{"formula": "Rh(CF3C(O)CC(CF3)O)(CO)2* → Rh(CO)2* + CF3C(O)CC(CF3)O* on Rh(111)", "xc": "optB88-vdW//rev-vdW-DF2", "remark": "the same calculation in rev-vdW-DF2 missed its lab check; the saddle has no imaginary mode on a rigid slab; the barrier may be far too high, as the path may not begin at the reactant's lowest pose", "E_a from the adsorbed reactant [eV]": 0.31}
{"formula": "surface step SiH3CH3* → CH3* + SiH3* on Si-terminated tetragonal MoSi2(112) with a preadsorbed F coverage of 16.9 nm⁻²", "case": "in-plane cell area 1.24 nm²", "xc": "r2SCAN+rVV10//rev-vdW-DF2", "remark": "the same calculation in rev-vdW-DF2 missed its lab check on clean surfaces' barriers; the surface itself rearranges; the layer has a lower arrangement that the search missed; the layer rearranges into a higher form than its reference, and a lower one may exist; may include a further rebuilding of the surface", "E_a from the adsorbed reactant [eV]": 3.56}
{"formula": "N2H4* dissociation to NH2NH* + H* on (CH3)3CN/Mo(110) with 2.9 (CH3)3CN species/nm²", "case": "in-plane cell area 1.75 nm²", "xc": "RPBE//rev-vdW-DF2", "E_a from the adsorbed reactant [eV]": 0.58, "E_a of the reverse step, with the products adsorbed apart as the reference [eV]": 1.95}
{"formula": "reaction Si2H6* → 2 SiH3* on Si-terminated CoSi2(111) precovered with 3.4 acac per nm²", "case": "1.49 nm² cell, acac: acetylacetonate", "xc": "r2SCAN+rVV10//rev-vdW-DF2", "remark": "the same calculation in rev-vdW-DF2 missed its lab check on clean surfaces' barriers; the layer has a lower arrangement that the search missed; the barrier may be too high, as the path starts above the reactants' lowest state; the surface itself rearranges; the layer rearranges into a higher form than its reference, and a lower one may exist; the barrier may be too low, as DFT didn't follow the whole path", "E_a from the adsorbed reactant [eV]": 1.83, "apparent activation barrier, referenced to the gas-phase reactant [eV]": 1.56}
{"formula": "NiCl2* ⟶ NiCl* + Cl* on a 8.7 nm⁻² Cl-precovered, Si-terminated NiSi2(111) surface", "case": "in-plane cell area 1.15 nm²", "xc": "r2SCAN+rVV10//rev-vdW-DF2", "remark": "the same calculation in rev-vdW-DF2 missed its lab check on clean surfaces' barriers; the surface itself rearranges; the saddle has no imaginary mode on a rigid slab", "E_a from the adsorbed reactant [eV]": 0.62}
{"formula": "the reaction Ir(MeCp)(cod)* → Ir(MeCp)* + cod* on Ir(111) precovered with 5.6 CO per nm²", "case": "1.61 nm² cell, cod: 1,5-cyclooctadiene", "xc": "optB88-vdW//rev-vdW-DF2", "remark": "the same calculation in rev-vdW-DF2 missed its lab check on clean surfaces' barriers; a lower path, on which other bonds change too, may exist; DFT didn't follow the whole path", "E_a from the adsorbed reactant [eV]": 1.90, "apparent activation barrier, referenced to the gas-phase reactant [eV]": 0.55}
{"formula": "reaction Pt(CH3)2(CO)2* → Pt(CH3)2(CO)* + CO* on Si-terminated PtSi(011) (axes b < a < c) precovered with 2.5 H per nm²", "case": "in-plane cell area 1.58 nm²", "xc": "rev-vdW-DF2", "remark": "this method missed its lab check on clean surfaces' barriers; it may split as it lands; only an estimate, as no saddle converged", "E_a from the adsorbed reactant [eV]": 0.38}
{"formula": "cyclo[CH2CH2CH2CH2CH2CH](ads) → cyclo[CH2CH2CH2CH2CHCH](ads) + H(ads) over Si-terminated Mo5Si3 (110)", "xc": "rev-vdW-DF2", "remark": "this method missed its lab check; the barrier may be too low, as DFT didn't follow the whole path", "E_a from the adsorbed reactant [eV]": 1.09}
{"formula": "reaction Al(N(CH3)2)* → Al* + N(CH3)2* on Al/Rh-terminated RhAl(110) precovered with 15.8 Al per nm²", "case": "in-plane cell area 1.01 nm²", "xc": "optB88-vdW//rev-vdW-DF2", "remark": "the same calculation in rev-vdW-DF2 missed its lab check on clean surfaces' barriers; the surface itself rearranges", "E_a from the adsorbed reactant [eV]": 0.45, "E_a of the reverse step, with the products adsorbed apart as the reference [eV]": 0.15, "E_TS(covered) − E_TS(clean), both relative to the gas phase [eV]": 0.19}
{"formula": "the reaction Ru(CH2CHCHCH2)(PhEt)* → Ru(CH2CHCCH2)(PhEt)* + H* on Ru(10-15) precovered with 11.8 H per nm²", "case": "1.69 nm² cell, PhEt: ethylbenzene", "xc": "optB88-vdW//rev-vdW-DF2", "remark": "the same calculation in rev-vdW-DF2 missed its lab check on clean surfaces' barriers; an adsorbate's ring lies on the surface, and has nearly left its metal", "E_a from the adsorbed reactant [eV]": 0.88}
{"formula": "elementary step SiN(CH3)2* → N(CH3)2* + Si* over the Ti5Si3(0001) facet terminated by both silicon and titanium", "xc": "RPBE//rev-vdW-DF2", "remark": "the program warned about an electronic state", "E_a from the adsorbed reactant [eV]": 0.82}
{"formula": "Ti(C6H6)2* → Ti(C6H6)* + C6H6* step on Si-terminated C54 TiSi2(111) at an H pre-coverage of 13.2 nm⁻²", "case": "in-plane cell area 1.82 nm²", "xc": "optB88-vdW//rev-vdW-DF2", "remark": "the same calculation in rev-vdW-DF2 missed its lab check on clean surfaces' barriers; the surface itself rearranges; the layer rearranges into a lower form than its reference; the layer has a lower arrangement that the search missed; counts from the reactant's rearranged layer; the search may have missed a lower arrangement of the layer; may include a further rebuilding of the surface; DFT didn't follow the whole path; the saddle is mainly another motion than the bond's breaking", "E_a from the adsorbed reactant [eV]": 0.59}
{"formula": "reaction RhCl(CO)2* → Rh(CO)2* + Cl* on Si-terminated MnP-type RhSi(011) (axes b < a < c) precovered with 7.6 Cl per nm²", "case": "in-plane cell area 1.58 nm²", "xc": "RPBE//rev-vdW-DF2", "remark": "the layer rearranges into a higher form than its reference, and a lower one may exist; an adsorbed state may be short-lived; the reactant is unbound in this method, so this means little; the top lies below the separated reactants or products", "E_a from the adsorbed reactant [eV]": -0.02}
{"formula": "the reaction Al(CH3)F2* → Al(CH3)F* + F* on Al/Ru-terminated RuAl(110)", "xc": "rev-vdW-DF2", "remark": "this method missed its lab check; the top lies below the separated reactants or products", "E_a from the adsorbed reactant [eV]": 0.50, "apparent activation barrier, referenced to the gas-phase reactant [eV]": -1.19}
{"formula": "HfHF* dissociation to HfF* + H* on the HfN(100) surface exposing both Hf and N", "xc": "r2SCAN+rVV10//rev-vdW-DF2", "remark": "the same calculation in rev-vdW-DF2 missed its lab check", "E_a from the adsorbed reactant [eV]": 1.31}
{"formula": "dissociation step AlH3(N(CH3)3)(ad) → AlH3(ad) + N(CH3)3(ad) on the Al-terminated NiAl(100) slab", "xc": "rev-vdW-DF2", "remark": "this method missed its lab check", "E_a from the adsorbed reactant [eV]": 1.04, "apparent activation barrier, referenced to the gas-phase reactant [eV]": -1.75}
{"formula": "H-elimination step cyclo[C(CHO)CHCHCHCH]* → cyclo[C(CO)CHCHCHCH]* + H* on an Pt(111) slab", "xc": "optB88-vdW//rev-vdW-DF2", "remark": "the same calculation in rev-vdW-DF2 missed its lab check", "E_a from the adsorbed reactant [eV]": 0.57}
{"formula": "the reaction HfCp2Cl* → HfCpCl* + (Cp)* on Si-terminated HfSi(210) (axes b < c < a)", "xc": "optB88-vdW//rev-vdW-DF2", "remark": "the same calculation in rev-vdW-DF2 missed its lab check", "E_a from the adsorbed reactant [eV]": 0.32}
{"formula": "cyclo[CH(SiCl3)CHCHCHCH]* + * → cyclo[CH(SiCl2)CHCHCHCH]* + Cl* on Si-terminated ZrSi2(021), Miller indices referred to axes with c < a < b", "xc": "rev-vdW-DF2", "remark": "this method missed its lab check; DFT didn't follow the whole path", "E_a from the adsorbed reactant [eV]": 1.17, "apparent activation barrier, referenced to the gas-phase reactant [eV]": -0.32}
{"formula": "SiCl4* → SiCl3* + Cl* on CoSi(100) (Co/Si-terminated) with 0.6 nm⁻² of preadsorbed 1,4-diisopropyl-1,4-diazabutadiene", "case": "1.56 nm² cell, iPr-dad: 1,4-diisopropyl-1,4-diazabutadiene", "xc": "optB88-vdW//rev-vdW-DF2", "remark": "the same calculation in rev-vdW-DF2 missed its lab check on clean surfaces' barriers; DFT didn't follow the whole path", "E_a from the adsorbed reactant [eV]": 0.31}
{"formula": "Nb(CH3)3Cl2(a) → Nb(CH2)(CH3)2Cl2(a) + H(a) on Si-terminated NbSi2(10-12) predosed to a coverage of 5.2 I atoms/nm²", "case": "in-plane cell area 1.53 nm²", "xc": "rev-vdW-DF2", "remark": "this method missed its lab check on clean surfaces' barriers", "E_a from the adsorbed reactant [eV]": 1.30, "apparent activation barrier, referenced to the gas-phase reactant [eV]": 0.65}
{"formula": "Al(N,N'-diisopropylacetamidinate)I2* → AlI2* + N,N'-diisopropylacetamidinate* on Al-terminated Ni2Al3(10-11)", "case": "iPr-amd: N,N'-diisopropylacetamidinate", "xc": "optB88-vdW//rev-vdW-DF2", "remark": "the same calculation in rev-vdW-DF2 missed its lab check; the barrier may be far too high, as the path may not begin at the reactant's lowest pose; only an estimate, as no saddle converged", "E_a from the adsorbed reactant [eV]": 1.04, "apparent activation barrier, referenced to the gas-phase reactant [eV]": -1.28}
{"formula": "reaction Al(N(CH3)2)2(Me-amd)* → Al(N(CH3)2)2* + Me-amd* on Al/Cu-terminated θ-CuAl2(101)", "case": "Me-amd: N,N'-dimethylacetamidinate", "xc": "r2SCAN+rVV10//rev-vdW-DF2", "remark": "the same calculation in rev-vdW-DF2 missed its lab check; the surface itself rearranges", "E_a from the adsorbed reactant [eV]": 0.64, "apparent activation barrier, referenced to the gas-phase reactant [eV]": -1.91}
{"formula": "dissociation of adsorbed AlCl3 into AlCl2* and Cl* on the Al/Sc-terminated (111) surface of Al3Sc at a Cp precoverage of 3.0 nm⁻²", "case": "in-plane cell area 2.03 nm²", "xc": "r2SCAN+rVV10//rev-vdW-DF2", "remark": "the same calculation in rev-vdW-DF2 missed its lab check on clean surfaces' barriers; the surface itself rearranges; the saddle has no imaginary mode on a rigid slab; may include a further rebuilding of the surface", "E_a from the adsorbed reactant [eV]": 0.38}